Computed values

DFT-PBEsol gives CoAu<sub>3</sub> [Pm-3m] (remark: not the ground state) a minimum optical phonon frequency ω<sub>min</sub> at the Γ point (imaginary modes negative) of 83.16 1/cm.
vdW-DF-cx predicts that red mercury diiodide (remark: doubtful: it relaxed to a cell whose proportions differ from the given one's by over 8%) has a calculated bandgap of 1.15 eV. As measured, it has a band gap of 2.1 eV (red tetragonal, 300 K).